DFT results

Formula  Symmetry  Case  Theory  Remark  Result
Fe6Ga2N (iron gallium nitride)  #123  -  r²SCAN+rVV10  -  density of states within about 0.4 eV of the Fermi level 0.568 states/eV per atom; spin polarisation near the Fermi level -48.64 %; largest spin moment on one atom 2.756 μB
Cd4MgSe2Te3  #160  -  DFT (PBEsol)  -  bulk modulus 44 GPa
SrAg2GaS4 (strontium silver gallium sulfide)  #121  (100) surface, film 10.1 angstroms in thickness  r2SCAN meta-GGA  -  mean distance to the nearest neighbour 2.412 Å; distance between the film's outermost nuclei 9.455 Å; shortest distance between two atoms 2.260 Å
CoNb3S6 (cobalt niobium sulfide)  #182  Sn_Co defect, 1 in every 4 substituted  r2SCAN meta-GGA  -  lattice constant a 5.777 Å; lattice constant c 12.37 Å; mean distance from the doped site to its 6 nearest neighbours 2.833 Å; change in volume per atom 6.664 %
ordered Zr0.5Ti0.5Fe  #123  Mg_Ti defect, 1 in every 8 substituted  DFT (PBEsol)  doubtful  substitution energy 1.46 eV
ZrRu3C  Pm-3m  Ti substituting for Zr, 1 in 8  DFT (PBEsol)  -  substitution energy 0.60 eV
B2CrGaO6  #148  -  HSE06 hybrid DFT  -  theoretical widest gap near the Fermi level 5.043 eV; theoretical gap between filled and empty levels 5.043 eV; largest spin moment on one atom 2.890 μB
VFe2Pt6 intermetallic  #69  -  DFT (PBEsol)  doubtful  net moment 0.59 μB per atom
MgPd3P  -  (010) film, about 8 Å thick (on the ordered crystal's own axes), with Zn for the outermost Mg  DFT (PBEsol)  -  work function 4.91 eV
GeMoSi  #123  -  TM  -  theoretical band gap 0.00 eV
AuAg2In  P-3m1  neutral In-on-Au antisite, 36-atom cell, from the pure elements  HSE06 hybrid DFT  doubtful: it includes the strain energy of another functional's geometry  defect formation energy -0.23 eV
Ba7Bi3O2 (barium bismuth oxide)  #139  Sb_Bi defect (9-fold site), 1 in every 6 substituted  DFT (PBEsol)  -  density of states within about 0.4 eV of the Fermi level 0.449 states/eV per atom
Rb2LiAlH6 (rubidium lithium aluminum hydride)  #225  (110) surface, film 8.4 angstroms in thickness  MACE-MPA-0 (machine-learned potential)  -  surface energy 0.39 J/m²
Sr2MgPd4Sb3 (strontium magnesium palladium antimonide)  #115  -  OFR2  -  density of states within about 0.4 eV of the Fermi level 0.433 states/eV per atom
CuGeIrS4  #74  neutral Vac_Ge defect, 28-atom simulation cell, with respect to the elemental phases  DFT (PBEsol)  -  defect formation energy 3.43 eV
W2MoVO8 (tungsten molybdenum vanadium oxide)  #35  (010) surface, film 10.2 angstroms in thickness  r2SCAN meta-GGA  -  work function 5.46 eV
Hf3Ta4C7 (hafnium tantalum carbide)  #2  -  r²SCAN+rVV10  -  density of states within about 0.4 eV of the Fermi level 0.255 states/eV per atom
CdI2-type CaI2  P-3m1  sheet, 2 layers  r²SCAN+D3(BJ)-ATM  -  cleavage energy 0.15 J/m²
LaCu4Ga intermetallic  #216  Au_Cu defect, 1 in every 16 substituted  MACE-MPA-0 (machine-learned potential)  -  substitution energy -0.51 eV
K2NaNbSe4 (potassium sodium niobium selenide)  #121  (100) surface, film 12.0 angstroms in thickness  TASK  -  theoretical band gap 2.48 eV
Na2SrCoO4  I-4  (100) surface, 5.7 Å film  HSE06 hybrid DFT  -  ionization potential 6.20 eV
LiCrBr4  -  neutral Cr-on-Li antisite in a sheet, 36-atom cell, from the pure elements  MACE-MPA-0 (machine-learned potential)  -  defect formation energy 1.91 eV
C2InSiZr4  #187  (11-20) surface, film 6.6 angstroms in thickness  r²SCAN+D3(BJ)  -  surface energy 2.20 J/m²
ZrAuZn2 intermetallic  #216  (110) surface, film 9.1 angstroms in thickness  DFT (PBEsol)  -  work function 4.47 eV